DFT results

| Crystal | Symmetry | Theory | Remark | Result |
|---|---|---|---|---|
| orthorhombic Ta$_3$N$_5$(001) with a cubic GaSb(110) overlayer | - | r2SCAN+rVV10 with HSE06 band edges | - | valence offset (film less substrate) 1.20 eV; conduction offset (film less substrate) -0.423 eV |
| In0.125Ga0.875N/GaN on In0.125Ga0.875N(0001) | - | HSE06 with spin–orbit coupling | - | electron barrier from the first layer into the second 0.291 eV; computed first layer's gap 2.69 eV; computed second layer's gap 3.04 eV |
| Mo5B6 | Cmmm | r²SCAN | - | volume 10 Å³ per atom |
| orthorhombic TiSi(001)/hexagonal MgTe(11-20) contact | - | r2SCAN+rVV10 with HSE06 band edges | this method failed a lab check: a barrier's change between two metals on one substrate | electron barrier 1.27 eV; hole barrier 1.84 eV |
| cubic CuI(110)/tetragonal CdSnP$_2$(110) | - | r2SCAN+rVV10 | - | work of separation 1.02 J/m²; shortest distance across 2.18 Å; interface dipole -0.116 eV |
| (100)-oriented Ru$_4$Be$_3$Si surface | P4/mmm | r²SCAN | - | surface energy 2.5 J/m² |
| orthorhombic PbCl$_2$(100) with a trigonal SnS$_2$(0001) overlayer | - | r2SCAN+rVV10 with HSE06 band edges | - | valence offset (film less substrate) 1.05 eV; conduction offset (film less substrate) -0.928 eV |
| Ir(001) on ScPO4(100) (zircon structure) | - | r2SCAN+rVV10 with HSE06 band edges | - | electron barrier 2.84 eV |
| tetragonal CuGaSe$_2$(110)/cubic SiGe(110) | - | r2SCAN+rVV10 | - | work of separation 1.83 J/m²; shortest distance across 2.31 Å; interface dipole -0.316 eV |
| Zn3Ba on amorphous SiO2 | - | r2SCAN with HSE06 band edges | a learned potential made the glass; doubtful | hole barrier 6.21 eV |
| cubic TiW(110) [bcc (110)]/cubic ZnS(110) | - | r2SCAN+rVV10 | - | shortest distance across 2.41 Å; interface dipole 0.459 eV |
| Mg$_2$Pd$_2$Si | C2/c | r²SCAN | - | bulk modulus 89 GPa |
| LiZn$_2$InO$_4$ | R-3m | r²SCAN | - | bulk modulus 121 GPa |
| hexagonal TaB$_2$(10-11)/rhombohedral CdCl$_2$(0001) | - | r2SCAN+rVV10 | this method failed a lab check: work of separation | work of separation 0.294 J/m² |
| a-Al$_{0.6}$Si$_{0.4}$O$_{1.03}$N$_{0.44}$ gate dielectric on 4H-SiC | - | dielectric-dependent PBE0 | a learned potential made the glass | computed insulator gap 6.30 eV |
| monoclinic Al$_2$O$_3$(100) with a cubic LiCl(100) overlayer | - | r2SCAN+rVV10 with HSE06 band edges | - | valence offset (film less substrate) 0.00884 eV; conduction offset (film less substrate) 1.26 eV |